Within ωB97M-V/SMD//B3LYP-D4, the aqueous cleavage of the Si-N bond of Si(NH2)2(OH)-NHSiH3 (a cluster model of silicon nitride) by HF (6 further explicit waters, etchant at 1 mol/L, associative path) (remark: this method missed its lab check) is found to have an electronic energy of the sixth intermediate relative to the separated reactants (adduct) of -119.2 kJ/mol, an electronic energy of the seventh transition state relative to the separated reactants (Si-N breaks) of -108.5 kJ/mol and an E_elec(PC) rel. to isolated reactants of -149.5 kJ mol⁻¹.